First-principles data

crystal	system	method	remark	result
hydroxylated anatase TiO2 (001) facet with 4.7 singly coordinated OH groups per nm²	Ti atom (in HI2OTi; bonded to O and 2 I, and to 2 O of the surface) of the adsorbed product of the step O-TiI3* + H2O → O-TiI2(OH)* + HI (earlier: TiI4 binds at O-H and loses I as HI), surface coverage 0.78 nm⁻²	PBEsol ΔSCF on r2SCAN+rVV10 geometries	not checked against measurements; the real surface's full reconstruction is left out; the product may have lower forms; less sure for a transition metal in a compound	core-level Ti 2p3/2 binding-energy shift (relative to Ti bonded to 4 I in gaseous titanium tetraiodide) -0.53 eV
bare, unpassivated (100) TiN	surface Ti atom (bonded to H and 5 N; 0.1 Å below the adsorbate-free surface's top heavy atom; one of 2 alike) beside intact adsorbed SiH3(NMe2), surface coverage 0.86 nm⁻²	RPBE ΔSCF on r2SCAN+rVV10 geometries	its lab check passed, but had no case like this	core-level Ti 2p3/2 binding-energy shift (relative to the substrate's own line) 0.04 eV